DFT results

At the r2SCAN, of the electrons alone, at long wavelengths level, PdSiS [Pca21] shows a refractive index (RI) of 4.174 and a double refraction of 0.204. At the r2SCAN, of the electrons alone, at long wavelengths level, NaMgBO3 [C2/m] shows a refractive index (RI) of 1.613 and a double refraction of 0.067. According to r2SCAN, of the electrons alone, at long wavelengths, CaAl2O4 (monocalcium aluminate) [C2] has a refractive index (RI) of 1.666 and a double refraction of 0.029. Experimentally, CaAl2O4 (P21/c) has a refractive index of 1.643 (at 589 nm, single value) and a size of the birefringence of 0.02 (single crystal, at 589 nm). According to r2SCAN, of the electrons alone, at long wavelengths, Na2BeCl4 (sodium tetrachloroberyllate) [Pmn21] has a refractive index (RI) of 1.476 and a double refraction of 0.012. At the r2SCAN, of the electrons alone, at long wavelengths level, CdSbSe2I [R3m] shows a refractive index (RI) of 3.269 and a double refraction of 1.069. According to r2SCAN, of the electrons alone, at long wavelengths, Li2ZnSiO4 (lithium zinc silicate) [Pmn21] has a refractive index (RI) of 1.691 and a double refraction of 0.067. At the r2SCAN, of the electrons alone, at long wavelengths level, K2NbSbO6 [Fm-3m] shows a refractive index (RI) of 2.115 and a double refraction of 0.000. According to r2SCAN, of the electrons alone, at long wavelengths, CaHfSiO5 [C2/c] has a refractive index (RI) of 1.828 and a double refraction of 0.067.